Simulation summary

Q: What does PBEsol give for tetragonal LaAgN (space group P4/nmm, no. 129)?
A: The ρλ figure of merit for basal-plane transport is 25.81 10⁻¹⁶ Ω m², the ρ$_0$ × λ (∥ c) is 26.74 10⁻¹⁶ Ω m², the polycrystalline Poisson's ratio ν (Hill average) is 0.278, the aggregate compressional wave velocity V$_P$ is 4.637 km s⁻¹, the polycrystalline shear wave velocity is 2.571 km s⁻¹ and the θ$_D$ from elastic constants is 325.7 K.

Task: estimate the r2SCAN result for rhombohedral Lu$_2$AsTe (space group R3m, no. 160).
Answer: ρλ figure of merit for basal-plane transport 17.37 10⁻¹⁶ Ω m² and ρ$_0$ × λ (∥ c) 77.07 10⁻¹⁶ Ω m²

Task: estimate the PBEsol result for tetragonal Pd$_2$Ni$_2$GeSi (space group P4mm, no. 99).
Answer: ρλ figure of merit for basal-plane transport 24.79 10⁻¹⁶ Ω m², ρ$_0$ × λ (∥ c) 30.53 10⁻¹⁶ Ω m², polycrystalline Poisson's ratio ν (Hill average) 0.344, aggregate compressional wave velocity V$_P$ 5.562 km s⁻¹, polycrystalline shear wave velocity 2.712 km s⁻¹ and θ$_D$ from elastic constants 387.2 K

Q: What does r2SCAN give for tetragonal La$_3$Zn$_2$ (space group I4/mmm, no. 139)?
A: The ρλ figure of merit for basal-plane transport is 15.87 10⁻¹⁶ Ω m², the ρ$_0$ × λ (∥ c) is 60.36 10⁻¹⁶ Ω m², the polycrystalline Poisson's ratio ν (Hill average) is 0.241, the aggregate compressional wave velocity V$_P$ is 3.142 km s⁻¹, the polycrystalline shear wave velocity is 1.835 km s⁻¹ and the θ$_D$ from elastic constants is 198.0 K.

Task: estimate the r2SCAN result for tetragonal TiNi$_2$Al (space group P4/mmm, no. 123).
Answer: ρλ figure of merit for basal-plane transport 9.459 10⁻¹⁶ Ω m² and ρ$_0$ × λ (∥ c) 6.903 10⁻¹⁶ Ω m²

Q: What does r2SCAN give for tetragonal TaS (space group I4$_1$md, no. 109)?
A: The ρλ figure of merit for basal-plane transport is 9.132 10⁻¹⁶ Ω m² and the ρ$_0$ × λ (∥ c) is 18.06 10⁻¹⁶ Ω m².

Task: estimate the r2SCAN result for hexagonal Ni$_2$GaSb (space group P-6m2, no. 187).
Answer: ρλ figure of merit for basal-plane transport 6.992 10⁻¹⁶ Ω m² and ρ$_0$ × λ (∥ c) 15.60 10⁻¹⁶ Ω m²

Q: What does PBEsol give for tetragonal La$_2$CuO$_2$ (space group I4/mmm, no. 139)?
A: The ρλ figure of merit for basal-plane transport is 16.64 10⁻¹⁶ Ω m², the ρ$_0$ × λ (∥ c) is 343.0 10⁻¹⁶ Ω m² and the polycrystalline Poisson's ratio ν (Hill average) is 0.372.

Task: estimate the SOGGA result for BaLaIr (space group P3m1).
Answer: ρλ figure of merit for basal-plane transport 32.54 10⁻¹⁶ Ω m² and ρ$_0$ × λ (∥ c) 48.74 10⁻¹⁶ Ω m²

Q: What does PBEsol give for tetragonal La$_3$Zn$_2$Sn (space group P4/mmm, no. 123)?
A: The ρλ figure of merit for basal-plane transport is 15.13 10⁻¹⁶ Ω m², the ρ$_0$ × λ (∥ c) is 17.48 10⁻¹⁶ Ω m², the polycrystalline Poisson's ratio ν (Hill average) is 0.316, the aggregate compressional wave velocity V$_P$ is 3.464 km s⁻¹, the polycrystalline shear wave velocity is 1.796 km s⁻¹ and the θ$_D$ from elastic constants is 200.8 K.

Q: What does r2SCAN give for Au (+1.5% axial strain in the [001] direction)?
A: The ρλ figure of merit for basal-plane transport is 8.546 10⁻¹⁶ Ω m² and the ρ$_0$ × λ (∥ c) is 8.468 10⁻¹⁶ Ω m².

Task: estimate the r2SCAN result for tetragonal ScPdCu (space group I4mm, no. 107).
Answer: ρλ figure of merit for basal-plane transport 11.88 10⁻¹⁶ Ω m² and ρ$_0$ × λ (∥ c) 10.58 10⁻¹⁶ Ω m²

Task: estimate the PBEsol result for tetragonal PdGe (space group P4/nmm, no. 129).
Answer: ρλ figure of merit for basal-plane transport 18.52 10⁻¹⁶ Ω m² and ρ$_0$ × λ (∥ c) 13.95 10⁻¹⁶ Ω m²

Task: estimate the r2SCAN result for Ti3Si (space group I4/mmm).
Answer: ρλ figure of merit for basal-plane transport 12.11 10⁻¹⁶ Ω m² and ρ$_0$ × λ (∥ c) 14.71 10⁻¹⁶ Ω m²

Q: What does r2SCAN give for tetragonal ZrAgGa$_2$ (space group P4/mmm, no. 123)?
A: The ρλ figure of merit for basal-plane transport is 18.61 10⁻¹⁶ Ω m² and the ρ$_0$ × λ (∥ c) is 10.35 10⁻¹⁶ Ω m².

Q: What does vdW-DF2 give for Sr3Al (space group P4/mmm)?
A: The ρλ figure of merit for basal-plane transport is 22.22 10⁻¹⁶ Ω m² and the ρ$_0$ × λ (∥ c) is 22.22 10⁻¹⁶ Ω m².

Task: estimate the PBEsol result for WPtCu (space group I4mm).
Answer: ρλ figure of merit for basal-plane transport 9.332 10⁻¹⁶ Ω m², ρ$_0$ × λ (∥ c) 17.12 10⁻¹⁶ Ω m², polycrystalline Poisson's ratio ν (Hill average) 0.296, aggregate compressional wave velocity V$_P$ 4.895 km s⁻¹, polycrystalline shear wave velocity 2.634 km s⁻¹ and θ$_D$ from elastic constants 363.9 K

Q: What does PBEsol give for hexagonal Ba$_2$NiCuAs$_2$ (space group P-6m2, no. 187) (lattice fixed to that of Ba$_2$NiAuAs$_2$)?
A: The ρλ figure of merit for basal-plane transport is 17.44 10⁻¹⁶ Ω m².

Q: What does r2SCAN give for rhombohedral Ag$_2$SnSb (space group R3m, no. 160)?
A: The ρλ figure of merit for basal-plane transport is 15.26 10⁻¹⁶ Ω m² and the ρ$_0$ × λ (∥ c) is 10.54 10⁻¹⁶ Ω m².

Task: estimate the PBEsol result for rock-salt TiN (space group Fm-3m) (+2.4% biaxial strain in the (111) plane).
Answer: ρλ figure of merit for basal-plane transport 6.237 10⁻¹⁶ Ω m², ρ$_0$ × λ (∥ c) 5.792 10⁻¹⁶ Ω m², E$_{strain}$ 18.74 meV atom⁻¹ and half-trace of the in-plane stress tensor (compression negative) 13.12 GPa

Q: What does r2SCAN give for trigonal MoVN (space group P3m1, no. 156) (lattice fixed to that of TiVN)?
A: The ρλ figure of merit for basal-plane transport is 6.109 10⁻¹⁶ Ω m² and the ρ$_0$ × λ (∥ c) is 5.163 10⁻¹⁶ Ω m².

Task: estimate the r2SCAN result for tetragonal AuNi$_2$Zn (space group I-4m2, no. 119).
Answer: ρλ figure of merit for basal-plane transport 10.68 10⁻¹⁶ Ω m² and ρ$_0$ × λ (∥ c) 7.735 10⁻¹⁶ Ω m²

Q: What does PBEsol give for tetragonal HfZn (space group P4/mmm, no. 123) (lattice fixed to that of TiZn)?
A: The ρλ figure of merit for basal-plane transport is 5.761 10⁻¹⁶ Ω m² and the ρ$_0$ × λ (∥ c) is 13.90 10⁻¹⁶ Ω m².

Q: What does r2SCAN give for Nb2RuN (space group P-6m2)?
A: The ρλ figure of merit for basal-plane transport is 6.322 10⁻¹⁶ Ω m² and the ρ$_0$ × λ (∥ c) is 15.22 10⁻¹⁶ Ω m².